At the HSE06 level, an O vacancy with added F near the interface of amorphous HfO2 on amorphous Al2O3 (5.0 Å into the amorphous Al2O3 from interface 1) (remark: one site in one model; includes a wider rearrangement of the stack; a lower state of another sort isn't counted; an unsure charge correction; a lower structure may be missing; not checked against measurements) shows a binding energy (positive if bound) relative to interstitial F 5.5 Å into the amorphous Al₂O₃, Fermi level at the VBM of amorphous HfO₂ of 2.38 eV and a F binding energy relative to interstitial F 5.5 Å into a-Al₂O₃, positive if bound, EF at midgap of a-HfO₂ of 2.38 eV.